Compound  Space group  Theory  Remark  Result
Mo3Ti  Immm  r2SCAN+rVV10  -  volume 15.5 Å³ per atom
Zr2Sc2Si3GeAs4  Fmm2  GGA-PBEsol  -  volume 17.9 Å³ per atom
CuBaGe3  I4mm  HSE12s  -  computed band gap 0.00 eV
Cu3AlNi2O6  C2/m  GGA-PBEsol  doubtful: it relaxed to a cell whose proportions differ from the given one's by over 8%  volume 10.0 Å³ per atom